DFT results

formula, symmetry, system, functional, remark, E_f [eV]
tetragonal As2BaLi2, #139, "neutral Li-on-As antisite defect (Li_As), 45-atom cell, chemical potentials of the pure elements", DFT-HSE06, doubtful: it includes the strain energy of another functional's geometry, 2.0